{"formula": "Ca2MgNP", "sg": "P4/mmm", "xc": "DFT-PBEsol", "energy of formation [eV per atom]": -1.01}
{"formula": "cadmium scandium gold silicide CdScAu2Si2", "sg": "P-6m2", "xc": "PET-OMAD-S (machine-learned potential)", "energy of formation [eV per atom]": -0.46}
{"formula": "Al6P4AsSb", "sg": "P3m1", "xc": "DFT (LDA)", "remark": "doubtful: it includes the strain energy of another functional's geometry", "energy of formation [eV per atom]": -0.46}
{"formula": "intermetallic BaCaCu2Ga2", "sg": "P-3m1", "xc": "vdW-DF3-opt1", "energy of formation [eV per atom]": -0.31}
{"formula": "intermetallic Mg2PdIn", "sg": "P4/mmm", "xc": "DFT-r2SCAN", "energy of formation [eV per atom]": -0.40}
{"formula": "InAl2P2N", "sg": "Imm2", "xc": "PET-OMAD-S (machine-learned potential)", "energy of formation [eV per atom]": -0.52}
{"formula": "ordered AlAs0.5P0.5", "sg": "R3m", "xc": "DFT-PBEsol", "energy of formation [eV per atom]": -0.50}
{"formula": "HfMo2CN2", "sg": "I4mm", "xc": "DFT-HSE06", "energy of formation [eV per atom]": -0.57}
{"formula": "SbInS3", "sg": "R3c", "xc": "revTPSS", "energy of formation [eV per atom]": -0.39}
{"formula": "In2Ga2S3Se", "sg": "Cm", "xc": "DFT-r2SCAN", "remark": "doubtful: it includes the strain energy of another functional's geometry", "energy of formation [eV per atom]": -0.71}
{"formula": "Sc3GaO", "sg": "Pm-3m", "xc": "MACE-MPA-0 (machine-learned potential)", "energy of formation [eV per atom]": -1.58}
{"formula": "vanadium niobium carbide VNbC2", "sg": "R-3m", "xc": "PET-OMat-S (machine-learned potential)", "energy of formation [eV per atom]": -0.45}
{"formula": "CuAlSeS", "sg": "Cm", "xc": "SevenNet-0 (machine-learned potential)", "energy of formation [eV per atom]": -0.64}
{"formula": "beryllium cadmium zinc telluride Be3CdZn3Te7", "sg": "R3m", "xc": "r²SCAN+D3(BJ)-ATM", "energy of formation [eV per atom]": -0.45}
{"formula": "thallium aluminum oxide TlAlO2", "sg": "P63/mmc", "xc": "LAK", "energy of formation [eV per atom]": -2.07}
{"formula": "molybdenum rhodium carbide Mo2RhC", "sg": "P63/mmc", "xc": "DFT-PBEsol", "energy of formation [eV per atom]": -0.09}
{"formula": "calcium indium aluminum chloride CaInAlCl6", "sg": "P312", "xc": "r²SCAN+rVV10", "energy of formation [eV per atom]": -1.94}
{"formula": "Be2Zn3S2Se3", "sg": "R3m", "xc": "r²SCAN+rVV10+SOC", "remark": "doubtful: it includes the strain energy of another functional's geometry", "energy of formation [eV per atom]": -0.92}
{"formula": "Y2Sc2As3S", "sg": "Cmmm", "xc": "DFT-PBEsol", "energy of formation [eV per atom]": -1.62}
{"formula": "HfAu4Si", "sg": "Cmmm", "xc": "DFT-r2SCAN", "energy of formation [eV per atom]": -0.17}
{"formula": "NbTiPd2Cu2Al2", "sg": "P-4m2", "xc": "DFT-HSE06", "remark": "doubtful: it includes the strain energy of another functional's geometry", "energy of formation [eV per atom]": -0.52}
{"formula": "indium gallium aluminum phosphide InGaAlP3", "sg": "P63mc", "xc": "AM05", "remark": "doubtful: it includes the strain energy of another functional's geometry", "energy of formation [eV per atom]": -0.35}
{"formula": "InGa4PAs4", "sg": "Cm", "xc": "DFT-r2SCAN", "energy of formation [eV per atom]": -0.44}
{"formula": "TiPdRhGa", "sg": "I-4m2", "xc": "r²SCAN+SOC", "energy of formation [eV per atom]": -0.81}